Calculated properties

With DFT (r2SCAN), we obtain for SrLaFeMoO6 [No. 4] (wavelength: 633, thickness: 10) a reflectance at 633 nm of 9 %, a plasmonic quality −ε1/ε2 at 633 nm of 0.00, a lightness L* of 41, a redness a* of -4, a yellowness b* of -10 and a chroma C* of 11.
Calculations on CdBi2O [P2/m] (wavelength: 633, thickness: 10) with DFT (r2SCAN) yield a reflectance at 633 nm of 78 %, a plasmonic quality −ε1/ε2 at 633 nm of 0.71, a lightness L* of 91, a redness a* of -1, a yellowness b* of 1 and a chroma C* of 1.